compound; symmetry; case; theory; remark; result
ordered CuCl0.25I0.75; Cm; at 2 gigapascals; GFN1-xTB (tight binding); -; hole mass (harmonic mean over directions) 1.044 m_e
Hf2SnS3Se3; -; 2D sheet, ε_biax = -1.5% in plane; DFT-PBEsol; -; hole mass (harmonic mean over directions) 0.214 m_e
rocksalt lithium chloride; -; ε_biax = +1% in the (001) plane; DFT-PBE; doubtful; hole mass (harmonic mean over directions) 1.197 m_e
dipotassium trisulfide; Cmc21; -; DFT-PBE; -; hole mass (harmonic mean over directions) 2.517 m_e
MgCdGe2P4; I-4; -; revTPSS; -; hole mass (harmonic mean over directions) 0.269 m_e
ordered W0.75Mo0.25Se2; Imm2; ε_biax = -1% in the (001) plane; GFN1-xTB (tight binding); -; hole mass (harmonic mean over directions) 1.114 m_e
ordered GaP0.2As0.8; R3m; ε_biax = +1% in the (0001) plane; DFT-r2SCAN; -; hole mass (harmonic mean over directions) 0.140 m_e
MgSc2GeO6; P21/c; at 5 gigapascals; DFT-PBEsol; doubtful; hole mass (harmonic mean over directions) 1.216 m_e
InGa3Se3S; P3m1; applied [11-20]–[0001] shear of +3%; PBE+D3(BJ); -; "hole mass (harmonic mean over directions) 0.205 m_e; energy relative to the unstrained cell 0.706 meV/atom; shear stress 0.303 GPa"
CdZn3Se2Te2; Pm; at 0.5 gigapascals; DFT-r2SCAN; doubtful; hole mass (harmonic mean over directions) 0.484 m_e
Pb8SeTe7; C2/m; +1.6% uniaxial strain along [010]; DFT (LDA); -; "hole mass (harmonic mean over directions) 0.076 m_e; energy relative to the unstrained cell 1.417 meV/atom; uniaxial stress, positive in tension 0.904 GPa"
Na5LiS6; Amm2; -; DFT-PBE; -; hole mass (harmonic mean over directions) 0.964 m_e